Calculated properties

HSE predicts that YScAu2Sn2 in P3m1 (remark: doubtful: it includes the strain energy of another functional's geometry) has an energy of formation of -0.85 eV/atom.

HSE predicts that Y3RhPd2Ga3 in P-62m (remark: doubtful: it includes the strain energy of another functional's geometry) has an energy of formation of -1.03 eV/atom.